{"formula": "RbGeIO6", "sg": "#149", "xc": "HSE06", "computed direct band gap [eV]": 4.78}
{"formula": "Mg4MnTe5", "sg": "#82", "xc": "r2SCAN+rVV10", "compression modulus [GPa]": 39}